First-principles data

## LiTiSi$_2$O$_6$ (C2/c), (001) slab, 9.9 Å thick film
r²SCAN+D3(BJ) results
electron affinity: 4.83 eV